{"compound": "wurtzite aluminum nitride", "system": "nearest-neighbor N_i–N_i pair, charge -1, spin 1/2, about C1 symmetry, nucleus: N with 4 Al at 1.82 to 1.95 Å, 2.39 Å from the atom with the most spin", "method": "r2SCAN on HSE06 geometries", "remark": "in a test radical the isotropic part was over 25% off the all-electron value", "isotropic ¹⁴N hyperfine coupling a [MHz]": 9.23, "axial ¹⁴N hyperfine coupling b (A∥ = a + 2b) [MHz]": 3.07}